Computed values

We ran MS2 on SiC (I4/mmm, #139) (biaxially strained by +2% in the (001) plane) (remark: doubtful) and found that its near-Fermi-level density of states (DOS, window half-width ≈ 0.4 eV) is 0.113 states/eV per atom.

When vanadium on the niobium site in TaNb2CN2 (P-6m2, #187) (1/8 substitution) is calculated with GGA-PBEsol, the near-Fermi-level density of states (DOS, window half-width ≈ 0.4 eV) is 0.404 states/eV per atom.

When a neutral boron vacancy (site 3 of 12) in GaB6As (C2, #5) (simulation box of 32 atoms) is calculated with PBE+D3(BJ), the near-Fermi-level density of states (DOS, window half-width ≈ 0.4 eV) is 0.110 states/eV per atom.

We ran r²SCAN on the tantalum titanium carbide Ta3TiC4 (Cmmm, #65) and found that its near-Fermi-level density of states (DOS, window half-width ≈ 0.4 eV) is 0.296 states/eV per atom.

When arsenic on the silicon site (next to 1 C) in CSi2 (C2/m, #12) (with 6.25% arsenic) is calculated with GGA-PBE, the near-Fermi-level density of states (DOS, window half-width ≈ 0.4 eV) is 0.194 states/eV per atom.

When phosphorus on the selenium site (next to 3 Mo) in tin molybdenum selenide SnMoSe4 (P-6m2, #187) (1/16 substitution) is calculated with GGA-PBE, the near-Fermi-level density of states (DOS, window half-width ≈ 0.4 eV) is 0.340 states/eV per atom.

We ran r²SCAN on HfCoB (P-62m) (remark: doubtful: the average over energy may be far from the value at the Fermi level itself, and can even change the other way) and found that its near-Fermi-level density of states (DOS, window half-width ≈ 0.4 eV) is 0.376 states/eV per atom.

We ran rev-vdW-DF2 on sulfur on the nitrogen site (site 3 of 5) in niobium molybdenum chromium nitride Nb3MoCrN5 (P3m1, #156) (with 20% sulfur) and found that its near-Fermi-level density of states (DOS, window half-width ≈ 0.4 eV) is 0.584 states/eV per atom.

When rock-salt ZrN is calculated with revPBE, the near-Fermi-level density of states (DOS, window half-width ≈ 0.4 eV) is 0.341 states/eV per atom.

When niobium on the molybdenum site in ordered W0.8Mo0.2 (R-3m, #166) (1/7 substitution) is calculated with GGA-PBEsol, the near-Fermi-level density of states (DOS, window half-width ≈ 0.4 eV) is 0.502 states/eV per atom.

We ran GFN1-xTB (tight binding) on a neutral selenium vacancy (site 1 of 4) in NbW3S4Se4 (Pm, #6) (simulation box of 24 atoms) and found that its near-Fermi-level density of states (DOS, window half-width ≈ 0.4 eV) is 0.364 states/eV per atom.

When titanium on the hafnium site in hafnium tantalum carbide HfTa4C5 (R-3m, #166) (1/4 substitution) is calculated with r²SCAN, the near-Fermi-level density of states (DOS, window half-width ≈ 0.4 eV) is 0.278 states/eV per atom.